First-principles data

| Compound | Symmetry | Case | Theory | Electron effective mass m* [m_0] |
|---|---|---|---|---|
| PbMgSe2 | P3m1 | on the lattice of PbCdSe2 | TASK | 0.56 |
| LiBiHf2O6 | R3 | - | GGA-PBEsol | 0.62 |
| K3TaO8 | I-42m, no. 121 | +1.5% equibiaxial strain in (001), other strain components zero | GGA-PBEsol | 1.42 |
| Sc3InN4 | R-3m | +2.4% uniaxial strain along [0001], other dimensions held | WC | 0.40 |